PET-OMAD-S (machine-learned potential) gives Sb substituting for Sn (Sb_Sn) in Pt₉ZnSn₂ [P4/mmm, no. 123] (1 in 8) a ΔE_sub of 0.7 eV. DFT (PBEsol) gives SrLaBiZrO6 [R3] a volume of 16 Å3/atom. HSE06 hybrid DFT predicts that FePd₆Au₅(010) [Cmmm, no. 65] (6.0 Å film) has a magnetic moment of 0.4 μ_B/atom. r2SCAN meta-GGA predicts that La₆In₂Au₁₀Ag₃Ga₉ [C2, no. 5] (close pair) has an electronic DOS in a window of about ±0.4 eV centered on the Fermi energy of 0.489 states/eV per atom and an E_int of the pair (< 0 for attraction) of 0.099 eV. MACE-MPA-0 (machine-learned potential) gives Pd₂Ni [I4/mmm, no. 139] a ΔE_f of 0.0 eV/atom. MS-B86bl predicts that ZrNb₃CN₃(11-20) [P3m1, no. 156] (4.6 Å film) (remark: doubtful: it includes the strain energy of another functional's geometry) has a specific surface energy of 2.6 J/m². PBEsol+SOC predicts that Pu₃Al [P4mm, no. 99] has an electronic DOS in a window of about ±0.4 eV centered on the Fermi energy of 2.361 states/eV per atom, a maximum local spin moment of 3.225 Bohr magnetons and a maximum absolute m_orb over all atomic sites of 1.471 Bohr magnetons. GAM gives As substituting for Mg (As_Mg) in MgO (1 in 27) a ΔE_sub of 7.5 eV.